DFT results

CuFe6Cr2Te6 (P-1) / DFT (r2SCAN) / maximum atomic magnetic moment μ_max: 3.92 μ_B / magnetization: 0.92 T / spin polarization ratio at the Fermi energy (absolute value): 19 % / FM stabilisation energy against the most favourable competing order: 22 meV per magnetic atom
BeB2O4 (R-3) / hybrid DFT (HSE06) / calculated band gap: 9.66 eV
defect pyrochlore CsTaTeO6 (Imma) / hybrid DFT (HSE06) / calculated direct gap Eg^dir: 4.51 eV
epsilon-bismuth(III) oxide / r2SCAN+rVV10 / net magnetic moment μ: 0.00 μB per atom